We ran PBE on AgCoSiGe in Pmc21 (remark: doubtful: it includes the strain energy of another functional's geometry) and found that its mixing energy relative to CoAgSi2 and CoAgGe2 in the Pmc21 structure is -10.56 meV/atom.